Computed values

| Formula | Symmetry | Case | Theory | Density of states within about 0.4 eV of the Fermi level [states/eV per atom] |
|---|---|---|---|---|
| trigonal NbSi<sub>3</sub>C<sub>4</sub> | P3m1 | Ta substitutional on Nb, 1 out of 4 | GFN1-xTB (tight binding) | 0.421 |
| rhombohedral cadmium tin diphosphide | R3m | Ag substitutional on Cd, 1 out of 7 | GGA-PBEsol | 0.194 |